Crystal	Space group	Case	Functional	Remark	Result	experiment
Cr2MnF12	I-42d	-	PBE+U	-	lattice constant a 7.670 Å; lattice constant c 15.75 Å	-
rock-salt NbC	Fm-3m	-	GGA-PBEsol	-	lattice constant a 4.451 Å; density 7.901 g/cm³; mean distance to the nearest neighbour 2.226 Å	a = 4.469 Å (NaCl type, 293 K), density 7.78 g/cm³ (B1 (rock salt))
ordered W₀.₅Mo₀.₅S₂	-	freestanding sheet, +1.6% uniaxial strain along a shortest lattice vector	GFN1-xTB (tight binding)	-	energy relative to the unstrained cell 2.234 meV/atom; uniaxial stress, positive in tension 1.440 N/m	-
SiO₂	Ima2	+1.5% biaxial strain in the (100) plane	MACE-MPA-0 (machine-learned potential)	-	energy relative to the unstrained cell 0.756 meV/atom; mean in-plane stress, positive in tension 0.450 GPa	-
Ti4Cu5Ni	P4/mmm	-	GGA-PBE	-	density of states within about 0.2 eV of the Fermi level 0.900 states/eV per atom; spin polarisation near the Fermi level 8.05 %	-
Co₃RuSiGe	Pm	-	GGA-PBE	-	mean distance from the Ru site to its 13 nearest neighbours 2.624 Å	-
NiAs-type SnCu	P6₃/mmc	+2.25% uniaxial strain along [0001]	GGA-PBE	doubtful	energy relative to the unstrained cell 3.801 meV/atom	-
GeSi₂C₂Sn	P3m1	-	GGA-PBEsol	-	energy of formation 0.38 eV/atom	-
nickel oxide NiO	P4₂/mmc	+2% uniaxial strain along [100], other dimensions held	SevenNet-l3i5 (machine-learned potential)	-	energy relative to the unstrained cell 1.905 meV/atom; uniaxial stress, positive in tension 2.769 GPa	-
Co₃Pd₂Ni₂ intermetallic	R3m	+0.8% biaxial strain in the (0001) plane	GGA-PBE	-	net moment 1.04 μB/atom	-
ordered In₀.₇₅Ga₀.₂₅Sb	P-43m	-	SCAN	-	energy of formation -0.16 eV/atom	-
TiIr2Al	P4/mmm	-	RPBE	-	lowest optical phonon at the zone centre (negative if imaginary) 88.38 cm⁻¹	-